Simulation summary

hexagonal UHg₂ [P6/mmm, no. 191] / DFT-LDA / net spin moment: 1.04 μ_B/atom
tetragonal Co₄Pt₅Zn [P4/mmm, no. 123] / WC / net spin moment: 0.93 μ_B/atom
Co3RuAg6Cu6 [Pm] / HSE12 / net spin moment: 0.45 μ_B/atom
K2Pd2CoS4 [Fmmm], (110) surface, 10.5 Å film / DFT-LDA / net spin moment: 0.22 μ_B/atom
tetragonal SmNi₂B₂C [I4/mmm, no. 139], (100) surface, 5.4 Å film / DFT (PBEsol) / net spin moment: 0.96 μ_B/atom
rhombohedral MnFe₃Ni [R3m, no. 160] / DFT (PBEsol) (remark: doubtful) / net spin moment: 0.10 μ_B/atom
tetragonal CoPtNi₂Al₄ [P4mm, no. 99], (110) surface, 4.1 Å film / PBEsol+SOC / net spin moment: 0.19 μ_B/atom
monoclinic Fe₂PtNi₆ [C2/m, no. 12] / DFT (r2SCAN) / net spin moment: 1.18 μ_B/atom